Simulation summary

Q: What does LAK on r2SCAN geometries give for an In atom (with a share of the trapped electrons; neighbours O at 2.15, 2.18, 2.23 and 2.27 Å; nearest metal In at 2.77 Å; 3.96 Å from the defect) at interstitial H (charge -1; as a hydroxyl; nearest metals Ga at 2.4 Å, In at 2.5 Å, In at 2.6 Å, Ga at 2.6 Å and Ga at 2.8 Å) in amorphous In-Ga-O with In:Ga = 1:1 (remark: such values missed their lab check, which had only other elements; a learned potential made the glass; it may ionize in a larger cell; metals trap two of the electrons, and in HSE06 such forms are almost never as stable as charge +1; includes a lasting rearrangement of the glass)?
A: The quadrupole coupling C_Q of ¹¹⁵In is -271 MHz and the field-gradient asymmetry η is 0.77.